First-principles data

At the r2SCAN meta-GGA level, the (211) surface of YVB4 (space group Pbam) shows a work function φ of 3.90 eV.

According to r2SCAN meta-GGA, a (107)-oriented surface of Nb₄W₅ (space group I4/mmm, no. 139) has a work function φ of 4.49 eV.

At the r2SCAN meta-GGA level, a (111)-oriented surface of YAgSnSb (space group P4/nmm, no. 129) shows a work function φ of 4.11 eV.

According to r2SCAN meta-GGA, a (010)-oriented surface of La₃Bi₂Te (space group Immm, no. 71) has a work function φ of 3.03 eV.

At the r2SCAN meta-GGA level, a (001)-oriented surface of CeSnOS₂ (space group P4/nmm, no. 129) shows a work function φ of 4.96 eV.

At the r2SCAN meta-GGA level, a (001)-oriented surface of BaRu₂Ga₂B (space group P4/mmm, no. 123) shows a work function φ of 1.52 eV.

According to r2SCAN meta-GGA, a (114)-oriented surface of Ni₅Zn₂Si (space group I4/mmm, no. 139) (spin-unpolarized) has a work function φ of 4.88 eV.

At the r2SCAN+rVV10 level, the (310) surface of Lu3SnC (space group Pm-3m) shows a work function φ of 3.32 eV.

At the r2SCAN meta-GGA level, a (001)-oriented surface of Ca₄Ni₂CuC₅ (space group C2/m, no. 12) (spin-unpolarized) shows a work function φ of 1.65 eV.

According to r2SCAN+rVV10, the (102) surface of TiSeI (space group P21/m) has a work function φ of 4.78 eV.

According to r2SCAN meta-GGA, a (001)-oriented surface of Hf₃FeGe₃ (space group C2/m, no. 12) has a work function φ of 3.93 eV.

According to RPBE, the (100) surface of HfPd4Au4 (space group I4/mmm) has a work function φ of 4.49 eV.

According to r2SCAN meta-GGA, a (111)-oriented surface of Ca₂Pt₂Ge (space group C2/c, no. 15) has a work function φ of 2.61 eV.

At the r2SCAN+rVV10 level, the (105) surface of BaY2O2 (space group I4/mmm) shows a work function φ of 2.69 eV.

At the r2SCAN meta-GGA level, a (221)-oriented surface of PdGa₆ (space group Cmcm, no. 63) shows a work function φ of 4.28 eV.

According to r2SCAN meta-GGA, a (100)-oriented surface of Y₃Ag₄Al₄ (space group Immm, no. 71) has a work function φ of 3.85 eV.

According to r2SCAN meta-GGA, a (130)-oriented surface of Zr₃CuS (space group Cmcm, no. 63) has a work function φ of 3.83 eV.

According to r2SCAN meta-GGA, a (112̄2)-oriented surface of Ti₅Ga₄ (space group P6₃/mcm, no. 193) has a work function φ of 4.24 eV.

According to r2SCAN meta-GGA, a (201̄)-oriented surface of Ti₄C₃ (space group C2/m, no. 12) has a work function φ of 4.19 eV.

According to r2SCAN meta-GGA, a (010)-oriented surface of Sc₂NbCrC₃ (space group Cmcm, no. 63) (spin-unpolarized) has a work function φ of 3.75 eV.

At the r2SCAN meta-GGA level, a (001)-oriented surface of Zr₄Cu₃ (space group I4/mmm, no. 139) shows a work function φ of 4.40 eV.

According to r2SCAN meta-GGA, a (102)-oriented surface of ordered CoGa₀.₅Al₀.₅ (space group P4/mmm, no. 123) has a work function φ of 4.64 eV.

At the r2SCAN meta-GGA level, a (213̄0)-oriented surface of Ta₂Co₃Si (space group P6₃/mmc, no. 194) shows a work function φ of 4.28 eV.

At the r2SCAN meta-GGA level, a (116)-oriented surface of WCr₂ (space group I4/mmm, no. 139) shows a work function φ of 4.06 eV.

At the r2SCAN meta-GGA level, a (010)-oriented surface of La₃Ni₃Zn (space group Cmcm, no. 63) (spin-unpolarized) shows a work function φ of 2.16 eV.

According to r2SCAN meta-GGA, a (112̄0)-oriented surface of La₅CuBi₃ (space group P6₃/mcm, no. 193) has a work function φ of 3.34 eV.

According to r2SCAN meta-GGA, the (11-21) surface of HoGa2 (space group P6/mmm) has a work function φ of 4.07 eV.

At the DFT (PBEsol) level, the (0001) surface of Hf2Al4C5 (space group R-3m) shows a work function φ of 4.12 eV.

According to r2SCAN meta-GGA, a (011̄1)-oriented surface of Zr₂C (dizirconium carbide) (space group P3̄m1, no. 164) has a work function φ of 3.63 eV.

According to r2SCAN meta-GGA, a (101̄1)-oriented surface of C40 vanadium disilicide (space group P6₄22, no. 181) has a work function φ of 4.72 eV. Experimentally, VSi2 (P6222) has a work function of 3.2 eV (298 K).

According to r2SCAN+rVV10, a (201)-oriented surface of Hf₂Zr₂N₃ (space group C2/m, no. 12) has a work function φ of 3.50 eV.

According to r2SCAN meta-GGA, a (013)-oriented surface of Tb₂Co₂Al (space group Immm, no. 71) has a work function φ of 3.41 eV.